Calculated properties

slab model of the orthorhombic Pca21 HfO2 (011) surface (free-standing, 5 cation layers), polar c axis, bare surfaces by r²SCAN+rVV10 (remark: not checked against measurements; it may have no barrier to the lower form; only metastable) => vacuum level offset ΔE_vac (positive polar face minus negative polar face) -1.55 eV